Zn6S5Se (space group P3m1), As dopant on a S site (site 5 of 5), 1 in 20; PBEsol; substitution energy 2.51 eV